Si(100)-(2×1), with one H on each dimer atom, etch step (*Si)2(*SiH)SiH + H2O2(g) → (*Si)2(*SiH)Si(OH) + H2O(g) (H2O2 replacing H), 1.18 nm² cell by rev-vdW-DF2//r2SCAN+rVV10 (remark: not checked against measurements) → energy of reaction between the separated reactants and the separated products -4.02 eV
W(110) (clean surface), reaction [C2H3O2]* + MoO2Cl2 → Cl* + [C2H3O2]MoO2Cl* at a full inhibitor layer of acetic acid (bound by AcOH → C2H3O2* + ½ H2; 7.4 per nm²), less one molecule per cell,, 1.48 nm² cell by rev-vdW-DF2//r2SCAN+rVV10 (remark: not checked against measurements) → final-state energy with products adsorbed, relative to reactants at infinite separation -0.06 eV
the reaction AlHCl* → AlH* + Cl* on Al-terminated Al3Ta(110) by r2SCAN+rVV10//rev-vdW-DF2 (remark: this method puts whole depositions too far uphill) → reaction energy for separately adsorbed reactants and products 0.67 eV
CH₃OH* → CH₂OH* + H* on Ru(0001) by RPBE//rev-vdW-DF2 (remark: not checked against measurements) → reaction energy for separately adsorbed reactants and products 0.07 eV
SiH₂N(CH₃)₂* dissociation to SiHN(CH₃)₂* and H* on NiSi(010) with mixed Ni/Si termination (indexed with b < a < c) by optB88-vdW//rev-vdW-DF2 (remark: not checked against measurements) → reaction energy for separately adsorbed reactants and products -0.46 eV
ScHI₂(ads) → ScI₂(ads) + H(ads) on Al₃Sc(111) with mixed Al/Sc termination by rev-vdW-DF2 (remark: this method puts whole depositions too far uphill) → reaction energy for separately adsorbed reactants and products -0.06 eV
the reaction CH2C(O)CHC(CH)O* → CH2C(O)CHC(C)O* + H* on Rh(211) by RPBE//rev-vdW-DF2 (remark: not checked against measurements) → reaction energy for separately adsorbed reactants and products -0.32 eV
CH₃N(CH₂)NH₂* → CH₂N(CH₂)NH₂* + H* on Cu(111) by optB88-vdW//rev-vdW-DF2 (remark: not checked against measurements) → reaction energy for separately adsorbed reactants and products 0.51 eV